Computed values

At the rev-vdW-DF2 level, the transition state for boron diffusion into stepped iridium(211) (B areal density 1.4 × 10¹⁴ cm⁻², lowest-energy subsurface site no deeper than 2.15 Å ↔ lowest-energy site at 2.15–4.3 Å depth) shows a vertical position of B above the clean surface's outermost atoms of -2.69 Å, a nearest B–Ir separation of 2.00 Å and a B Bader charge of 0.53 e.